Computed values

With r²SCAN, we obtain for Cr4CoAl2B4 (Immm) (remark: the magnetic order is undecided) a maximum local magnetic moment of 0.63 μB, a magnetization of 0.00 T, a Fermi-level spin polarization magnitude of 0.00 % and a lowest energy among non-FM spin configurations, referenced to FM of -2.8 meV per magnetic atom.

Calculations on Ba3La2Sb4 (P6_3/mcm) with r²SCAN (remark: the magnetic order is undecided) yield a maximum local magnetic moment of 0.24 μB, a magnetization of 0.02 T, a Fermi-level spin polarization magnitude of 8 % and a lowest energy among non-FM spin configurations, referenced to FM of 3 meV per magnetic atom.

Calculations on vanadium phosphide (P6_3/mmc) with r2SCAN+rVV10 yield a maximum local magnetic moment of 1.30 μB, a magnetization of 0.00 T, a Fermi-level spin polarization magnitude of 0.00 % and a lowest energy among non-FM spin configurations, referenced to FM of -66.8 meV per magnetic atom.

Calculations on Lu4Co3RuO14 (R-3m) with r2SCAN+U yield a maximum local magnetic moment of 1.57 μB, a magnetization of 0.00 T and a lowest energy among non-FM spin configurations, referenced to FM of -4 meV per magnetic atom.

With r²SCAN, we obtain for Fe4Os (Fmmm) a maximum local magnetic moment of 2.88 μB, a magnetization of 0.00 T, a Fermi-level spin polarization magnitude of 0.00 % and a lowest energy among non-FM spin configurations, referenced to FM of -9 meV per magnetic atom.

Calculations on AgRuTaO5 (Imma) with r²SCAN yield a maximum local magnetic moment of 0.98 μB, a magnetization of 0.00 T and a lowest energy among non-FM spin configurations, referenced to FM of -152 meV per magnetic atom.

Calculations on Bi2Mn2O7 (Fd-3m) with r2SCAN+U yield a maximum local magnetic moment of 2.69 μB, a magnetization of 0.00 T and a lowest energy among non-FM spin configurations, referenced to FM of -6 meV per magnetic atom.

With r²SCAN, we obtain for zincblende manganese antimonide a maximum local magnetic moment of 4.12 μB, a magnetization of 0.78 T, a Fermi-level spin polarization magnitude of 100 % and a lowest energy among non-FM spin configurations, referenced to FM of 71 meV per magnetic atom. Measurements on MnSb (P63/mmc) find an ordered moment of 3.3 μB (powder, for Mn, 293 K, form factor extrapolated to H = 0, neutron diffraction) and a saturation magnetisation of 0.892 T (298 K).

With r²SCAN, we obtain for MnZr3N5 (P4/m) a maximum local magnetic moment of 3.21 μB, a magnetization of 0.00 T and a lowest energy among non-FM spin configurations, referenced to FM of -16 meV per magnetic atom.

Calculations on WMn2B4 (Imm2) with r²SCAN yield a maximum local magnetic moment of 2.84 μB, a magnetization of 0.99 T, a Fermi-level spin polarization magnitude of 15 % and a lowest energy among non-FM spin configurations, referenced to FM of 21 meV per magnetic atom.

With r²SCAN, we obtain for AgNiSbXeF11 (C2/c) a maximum local magnetic moment of 1.65 μB, a magnetization of 0.00 T and a lowest energy among non-FM spin configurations, referenced to FM of -24 meV per magnetic atom.

With r2SCAN+rVV10, we obtain for LaTiAs2 (P3) a maximum local magnetic moment of 0.57 μB, a magnetization of 0.00 T, a Fermi-level spin polarization magnitude of 0.00 % and a lowest energy among non-FM spin configurations, referenced to FM of -4 meV per magnetic atom.

With r2SCAN+rVV10, we obtain for Cu2TiO3(SeO3) (C2/c) a maximum local magnetic moment of 0.67 μB, a magnetization of 0.00 T and a lowest energy among non-FM spin configurations, referenced to FM of -2 meV per magnetic atom.

With r²SCAN, we obtain for V7O8 (I-42m) a maximum local magnetic moment of 1.93 μB, a magnetization of 0.00 T, a Fermi-level spin polarization magnitude of 0.00 % and a lowest energy among non-FM spin configurations, referenced to FM of -323 meV per magnetic atom.

With r2SCAN+rVV10, we obtain for Mo2SiO7 (P2) (remark: the magnetic order is undecided) a maximum local magnetic moment of 0.42 μB, a magnetization of 0.03 T, a Fermi-level spin polarization magnitude of 42 % and a lowest energy among non-FM spin configurations, referenced to FM of 2 meV per magnetic atom.

Calculations on manganese orthogermanate (P-42m) with r²SCAN yield a maximum local magnetic moment of 3.96 μB, a magnetization of 0.00 T and a lowest energy among non-FM spin configurations, referenced to FM of -101.3 meV per magnetic atom.